Computed values

Calculations on cesium hexachloroantimonate in R-3, #148 (biaxially strained by -2.4% in the (0001) plane) with GGA-PBEsol yield a calculated band gap of 1.99 eV.
Calculations on Be$_2$Al$_2$Si$_2$P$_5$N in P1, #1 (uniaxial [100] strain of -3.6%) with GGA-PBEsol (remark: doubtful) yield a static dielectric constant of 13.1.
Calculations on ordered Cd$_{0.75}$Zn$_{0.25}$Se$_{0.75}$Te$_{0.25}$ in Cm, #8 (uniaxial [100] strain of -1.5%) with Stillinger-Weber (force field) yield an energy relative to the unstrained cell of 1.430 meV/atom and a uniaxial stress, positive in tension of -1.100 GPa.
With GGA-PBEsol, we obtain for SrZnC$_2$O$_6$ in R-3, #148 (remark: without LO-TO splitting) a highest zone-center phonon of 1403 cm-1.
Calculations on SrAgGa in Imm2, #44 with SCAN yield a density of states within about 0.2 eV of the Fermi level of 0.487 states/eV per atom.
With DD-r2SCANH+SOC, we obtain for AlIn3S2Se4 in Cm a calculated band gap of 2.98 eV.
Calculations on SrPd2SiAs in I4mm with LDA yield a formation energy of -0.85 eV/atom.
With optB86b-vdW, we obtain for SrGa$_2$S$_2$Se$_2$ in Cccm, #66 a calculated smallest direct gap of 2.223 eV.
Calculations on NbNi$_2$ in Immm, #71 (cell parameters taken from NbPt$_2$) with LDA yield a density of states within about 0.2 eV of the Fermi level of 0.965 states/eV per atom and a mean Fermi velocity of 3.471 10⁵ m/s.
With PET-OMat-S (machine-learned potential), we obtain for HfNb$_2$TaN$_4$ in P3m1, #156 a volume of 11.0 Å³/atom.
Calculations on Ba$_2$Cu$_2$CoO$_2$S$_2$ in I4/mmm, #139 (pressure: 9 GPa) with HSE yield a calculated band gap of 0.00 eV.
With r2SCAN+D3(BJ), we obtain for titanium triselenide in P2$_1$/m, #11 a shortest distance from Ti to its first shell of neighbours of 2.588 Å and a longest distance from Ti to its first shell of neighbours of 2.841 Å.
Calculations on Ga$_2$AlN$_2$Sb in Cm, #8 with PET-OMat-S (machine-learned potential) yield a highest zone-centre vibration of the computed cell of 584.6 cm⁻¹.
With HSE06+D3(BJ), we obtain for InGa$_5$Te$_3$Se$_3$ in Cm, #8 (uniaxial [010] strain of +2%) a calculated band gap of 1.42 eV.
With PBEsol+SOC, we obtain for CrCoSe$_2$ in P-31m, #162 (remark: doubtful) a density of states within about 0.4 eV of the Fermi level of 0.705 states/eV per atom, a largest spin moment on one atom of 3.014 μB and a largest orbital moment on one atom, in size of 0.095 μB.
Calculations on MnCoPtNi in Pmmm, #47 (biaxially strained by -0.75% in the (001) plane) with WC yield a magnetic moment of 1.38 μB/atom.
With r2SCAN-L, we obtain for TiMoGe in I4/mmm, #139 a density of states within about 0.2 eV of the Fermi level of 0.664 states/eV per atom.
With GGA-PBEsol, we obtain for B2 PdAl (+2.4% (001) biaxial strain, out-of-plane dimension fixed) a density of states within about 0.2 eV of the Fermi level of 0.326 states/eV per atom, a mean Fermi velocity of 10.33 10⁵ m/s, an energy relative to the unstrained cell of 16.47 meV/atom and a mean in-plane stress, positive in tension of 7.480 GPa.
With PET-OMAD-S (machine-learned potential), we obtain for Mg2Zn3S4Se in R3m a volume of 21.2 Å³/atom.
Calculations on ordered BeZn$_{0.5}$Cd$_{0.5}$S$_2$ in Pc, #7 (cell parameters taken from Be$_2$ZnCdSe$_4$) with HSE yield a calculated smallest direct gap of 3.373 eV.
Calculations on rhodium aluminide in P4/mmm, #123 with LDA yield a volume of 12.9 Å³/atom.
Calculations on CuHg$_2$GaSe$_4$ in I-4, #82 (strained +0.75% in shear between [110] and [001]) with GGA-PBEsol yield an energy relative to the unstrained cell of 0.124 meV/atom and a shear stress of 0.214 GPa.
Calculations on ZnAsS$_3$ in C2/m, #12 (biaxially strained by +1% in the (001) plane) with PBEsol+D3(BJ) yield an energy relative to the unstrained cell of 1.617 meV/atom and a mean in-plane stress, positive in tension of 1.462 GPa.
With r2SCAN0, we obtain for Na$_2$AsPS$_4$ in P1, #1 (uniaxial [001] strain of +1%) a calculated smallest direct gap of 3.189 eV.